First-principles data

1. an isolated pair of neutral Ga and Cs atoms, lowest electronic state found, relative to the separate atoms: scalar-relativistic PBE0 (remark: not checked against measurements) E_int at R = 0.7 Å 808.0 eV, E_int at R = 0.8 Å 489.7 eV, E_int at R = 0.9 Å 300.8 eV, E_int at R = 1 Å 190.9 eV, E_int at R = 1.1 Å 125.8 eV, E_int at R = 1.2 Å 85.29 eV
2. polar orthorhombic (Pca21) ZrO₂ with Sc on 12.5% of the cation sites and Nb on 12.5% of the cation sites, stress-free, one quasi-random Zr24Sc4Nb4O64 cell, uniform polarization reversal with the polar and spacer layers swapping roles: r²SCAN+rVV10 (remark: not checked against measurements; another path to the same state is lower) ferroelectric switching barrier 80.1 meV per formula unit
3. amorphous form of HfF₄, reaction HfCl* + F* + HCl(g) → HfCl2* + HF(g) at a top Hf atom (originally bonded to 6 F), 1.39 nm² cell: RPBE//r²SCAN+rVV10 (remark: not checked against measurements; one site of one small amorphous model) energy of reaction for ligand uptake 0.41 eV
4. the reaction CH3OH* → CH3* + OH* on Mo(110) precovered with 10.7 F per nm², 1.12 nm² cell: harmonic transition-state theory on rev-vdW-DF2 (remark: this method missed its lab check on clean surfaces' barriers; the layer has a lower arrangement that the search missed; counts from the reactant's rearranged layer; the top may be too high, as its layer is in a higher form than the reactant's) log10 k_b (s⁻¹ per site, unit coverages) at 300 °C -8.2
5. Rb-Au compound Rb₃Au₇ (space group Cmmm), r2SCAN structure, axes a < c < b: PBEsol + Boltzmann transport with a constant relaxation time (remark: the same calculation in r2SCAN missed its lab check on Hall coefficients for a constant mean free path; a component's sign depends on the scattering that is assumed; so anisotropic that a polycrystal's value can lie far from the mean) ordinary low-field Hall coefficient R_H for B ∥ a at 295 K (negative for electrons) -2.27 ×10⁻¹⁰ m³/C, low-field Hall coefficient R_0 for H ∥ b at T = 295 K -0.877 ×10⁻¹⁰ m³/C, ordinary part of the weak-field Hall coefficient at 295 K for H//c (R_H < 0 if electron-like) 6.92 ×10⁻¹⁰ m³/C, direction-averaged ordinary low-field Hall coefficient R_H at 295 K (negative for electrons) 1.26 ×10⁻¹⁰ m³/C
6. surface Si vacancy on Si-terminated ZrSi₂(021) (C49 structure), top atoms shifted to the lowest form found in the cut's own cell: RPBE (remark: not checked against measurements; uses lower magnetic states in which it wasn't relaxed) effective formation energy, measured from the perfectly stoichiometric bulk crystal at 300 °C 1.02 eV
7. bare NiSi (010) substrate (Pnma axes, b < a, c), Cl atom (bonded to B, and to Ni of the surface) of intact adsorbed BCl3, coverage 0.89 per nm²: r²SCAN ΔSCF on r²SCAN+rVV10 geometries (remark: not checked against measurements; the thin slab distorts; the surface is metastable, as it has a lower form; at best metastable, as a reacted form is lower) Cl 2p3/2 core-electron binding energy shift (ΔCEBE) relative to Cl bound to B in an isolated BCl₃ molecule once the adsorbate-free substrate's work function is added -2.93 eV, initial-state contribution to the Cl 2p3/2 core-level shift relative to Cl bonded to B in gas-phase BCl₃, with the work function of the adsorbate-free surface added -0.05 eV, Cl 2p3/2 final-state shift (screening part only) vs. B-bonded Cl in BCl₃(g), after adding the adsorbate-free surface work function -2.88 eV
8. gas-phase reaction Mo((CH3)3CN)2Cl2 → Mo((CH3)3CN)2Cl + Cl: a collision-limit estimate on r²SCAN-D4//PBE0-D3(BJ) with Lindemann falloff (remark: not checked against measurements) log10 of the upper-bound rate coefficient in s⁻¹ (300 °C, 100 Pa N₂ buffer gas) -20.6
9. hexagonal lanthanum oxide (space group P3̄m1), B–vacancy pair moving on the La sublattice, path: the lowest for long-range travel within one plane, charge -3: DFT-PBEsol (remark: a rival form or path lies close; not checked against measurements) lowest principal value of the elastic dipole difference, saddle point minus orientation-averaged ground state (positive = expansive) -14.3 eV, intermediate principal value of the saddle-point elastic dipole tensor relative to the orientation-averaged ground state (positive = expansive) -7.3 eV, max. principal value of the migration dipole tensor, transition state minus orientational average of the ground state (> 0 for expansion) 4.4 eV
10. reaction Ti(CH3CH(CH3)O)N* → TiN* + CH3CH(CH3)O* on N/Ti-terminated TiN(100): optB88-vdW//rev-vdW-DF2 (remark: the same calculation in rev-vdW-DF2 missed its lab check) transition-state energy relative to the adsorbed reactant 1.61 eV
11. CH₃Cl(ads) on RuAl(100) with Al termination: rev-vdW-DF2 minimum adsorbate–surface Cl–Al distance 2.69 angstrom, longest C–H bond in the adsorbed species 1.10 angstrom, C–Cl bond distance in the adsorbate 1.81 angstrom
12. adsorbed MoOCl₄ on CH₃-terminated amorphous SiO₂, with 4.1 CH₃ per nm² bonded to surface Si, coverage 0.69 per nm², intact: CCSD(T)-corrected RPA+rSE//r²SCAN+rVV10 (remark: not checked against measurements; one small patch, and a learned potential made the glass) adsorption energy E_ads (negative = exothermic) -0.54 eV
13. gas-phase reaction cyclo[C(CH2CH3)CH2CH2CHCHCH] → cyclo[C(CHCH3)CH2CHCHCHCH] + H2: RPBE//PBE0-D3(BJ) (remark: not checked against measurements) ΔH_r(T = 298 K) 75.3 kJ mol⁻¹
14. diamond cubic Si (space group Fd-3m), Au on Si's site, charge 0, spin 1/2, about C1 symmetry, nucleus: Si with 3 Si at 2.30 to 2.39 Å and 1 Au at 2.41 Å, 3.82 Å from the atom with the most spin: DD-PBE0 on HSE06 geometries (remark: not the lowest state that a search found; the ground state is unsure; rough, as it's sensitive to the k-mesh; the isotropic part lacks core polarization) isotropic HFCC of ²⁹Si 24.3 MHz, anisotropic ²⁹Si hyperfine constant b (A∥ = a + 2b) 4.35 MHz
15. the gas-phase dissociation HfCl3(OH) → HfCl2(OH) + Cl: CCSD(T)//ωB97X-D3(BJ) (remark: not checked against measurements) BDE at 0 K 5.25 eV
16. vacuum-separated HfO₂ (010) slab containing 2 cation planes and constructed from the non-centrosymmetric orthorhombic structure (space group Pca2_1), polar axis c, with 2 H2O taken up on each face per 26 Å² cell: r²SCAN+rVV10 (remark: not checked against measurements) ECoN in cation layer 1 from the surface (mean of both sides) 6.8
17. cubic indium phosphide (space group F4̄3m), Sc_In, neutral, 1e20 defects/cm³: r²SCAN + T-matrix and Boltzmann transport (remark: this method missed its lab check) lattice thermal conductivity at 300 K with defect scattering from the mass difference only 38.9 W/(m·K), lattice thermal conductivity at 300 K with defect scattering from force-constant changes only 35.5 W/(m·K)
18. wurtzite GaN (space group P63mc), F on N's site next to interstitial H, charge +1, C1 symmetry, local vibrational mode: the 4th highest of 4, in a phonon gap: DFT-r2SCAN (remark: its lab check passed, but had no case like this) harmonic frequency shift on replacing the defect's hydrogen with deuterium -10.7 cm^-1, ratio of harmonic wavenumbers before and after replacing the H atom in the defect with deuterium 1.025
19. C40 molybdenum disilicide, Wᵢ: DFT-HSE06 (remark: a lower state may be missing; a charge may not be stable; a further charge may be stable; this method missed its lab check) max. stable charge state q 2 e, minimum stable charge q_min 0.00 e
20. Ni3N (space group P6322): r²SCAN + Boltzmann transport with electron-phonon scattering (remark: this method missed its lab check on Hall coefficients for a constant mean free path; so anisotropic that a polycrystal's value can lie far from the mean) ordinary low-field Hall coefficient R_H for B ∥ a at 295 K (negative for electrons) 0.665 ×10⁻¹⁰ m³/C, ordinary part of the weak-field Hall coefficient at 295 K for H//c (R_H < 0 if electron-like) 5.53 ×10⁻¹⁰ m³/C, direction-averaged ordinary low-field Hall coefficient R_H at 295 K (negative for electrons) 2.29 ×10⁻¹⁰ m³/C, phonon-limited Hall mobility at 295 K from direction-averaged transport coefficients 8.1 cm²/Vs
21. polar orthorhombic (Pca21) ZrO2 with Sr on 6.25% of the cation sites and compensating vacancies on 3.12% of the O sites, (111) film at -2% biaxial strain, one quasi-random Zr30Sr2O62 cell: HSE06 on r²SCAN+rVV10 geometries (remark: not checked against measurements) calculated band gap (counting any defect levels) 5.22 eV
22. Ruddlesden–Popper Ba₃Zr₂O₇: r²SCAN+rVV10 with PBEsol's Born charges and ε∞ (remark: functionals give different space groups) static dielectric constant (at 0 K) 36.1
23. substitution of C₂H₂N₃⁻ for H₂O in aqueous [In(H₂O)₆]³⁺ to form [In(C₂H₃N₃)(OH)(H₂O)₄]²⁺, ligand, in any protonation state: 1,2,4-triazole: ωB97M-V/SMD//B3LYP-D4 with no outer waters (remark: this method missed its lab check; the method's mean absolute error on like measurements is 8.1 log units) log K for binding at 25 °C 16.5, standard reaction free energy ΔG° at 25 °C -94.2 kJ mol⁻¹
24. regular Hf atom (as a self-trapping site) near the interface of amorphous HfO2 on amorphous SiO2, 1.7 Å into the amorphous HfO2 from interface 1, at a site bonded to 6 O: DFT-HSE06 (remark: one site in one model; this method missed its lab check) effective correlation energy U_eff at charge state -1 0.38 eV
25. monoclinic polymorph of Hf₀.₅Zr₀.₅O₂ (space group P21/c), clamped to the polar phase's (001) plane at -1% biaxial strain, in its own lowest orientation, one quasi-random Hf16Zr16O64 cell: r²SCAN+rVV10 average Bader charge per Hf atom 2.72 e, average Bader charge per Zr atom 2.68 e, average Bader charge per O atom -1.35 e
26. HCl on Mo/N-terminated β-Mo₂N(001): detailed balance with unit sticking on optB88-vdW//rev-vdW-DF2 (remark: the same calculation in rev-vdW-DF2 missed its lab check on binding energies; some starts fell apart, so it may be short-lived) lg(k_des/s⁻¹) at T = 200 °C 9.5, lg(k_des/s⁻¹) at T = 300 °C 10.2, lg(k_des/s⁻¹) at T = 400 °C 10.7
27. gaseous Ph⁺, singlet, cation of: phenyl radical: ωB97X-D3(BJ) q_Hirshfeld of the C atom not bonded to H 0.24 e, Hirshfeld q_min(CH) 0.10 e, most positive Hirshfeld charge on a single CH group 0.18 e
28. bare Ru(0001) slab, reaction HfCl4 → HfCl3* + Cl* at a full inhibitor layer of benzotriazole (bound by benzotriazole → C6H5N3*; 1.9 per nm²), 1.57 nm² cell: rev-vdW-DF2//r²SCAN+rVV10 (remark: not checked against measurements) energy of the transition state with respect to the separated reactants -2.01 eV, activation barrier from the adsorbed state 0.21 eV, shift of the transition-state energy by the inhibitor, inhibited less uninhibited surface, each at its best site 0.31 eV, E(adsorbed products) − E(separated reactants) -2.09 eV
29. tetragonal (P42/nmc) ZrO2 with Al on 6.25% of the cation sites and W on 3.12% of the cation sites, stress-free, one quasi-random Zr29Al2WO64 cell: r²SCAN+rVV10 (remark: the tetragonal cell is distorted, and is tetragonal only on average) ⟨Z*⟩ of Al 3.25 e, ⟨Z*⟩ of Zr 5.38 e, ⟨Z*⟩ of W 6.92 e, ⟨Z*⟩ of O -2.65 e
30. gaseous Rh(OAc)2⁺, singlet, cation of: bis(acetato)rhodium: ωB97X-D3(BJ) (remark: a ground state's spin is unsure) E_ZPE 2.845 eV
31. an isolated pair of neutral P and Ge atoms, lowest electronic state found, spin-unrestricted: scalar-relativistic r²SCAN ⟨S²⟩(R = 1.8 Å) 0.76, ⟨S²⟩(R = 2 Å) 0.76
32. [Ge(C₆H₄O₂)(OH)₄]²⁻ in aqueous solution, octahedral, singlet, ligand bound by 2 phenolic O; ligand, in any protonation state: catecholate: B3LYP-D4/C-PCM with 12 explicit outer waters mean bond length from Ge to the ligand's phenolic O 1.958 Å, d_avg(Ge–OH) 1.896 angstrom, number of hydrogen bonds donated to outer-sphere water molecules 2, number of hydrogen bonds accepted from outer-sphere water molecules 8